Li₂CdNb₂O₇ (I4/mmm); GGA-PBE; density 4.927 g/cm^3; average nearest-neighbour interatomic distance 2.036 Å; unit-cell parameter a 3.954 Å; cell parameter along the c axis 18.29 Å; mean distance between the cadmium site and the 12 closest atoms 2.750 Å
ordered GeS₀.₅Se₀.₅ (Pmn2₁), biaxial ε∥ = -0.5%, (010) plane; rev-vdW-DF2; electron effective mass m* 0.28 mₑ